Calculated properties

interstitial hydrogen in amorphous indium tin oxide (In:Sn = 5:1), sample mean | DD-PBE0 + transition-state theory with r²SCAN prefactors (remark: a learned potential made the glass; the activation energy is too high, to judge by measurements on In-Ga-Zn oxides) | activation energy of the defect's diffusivity at charge +1, 100 to 400 °C 1.31 eV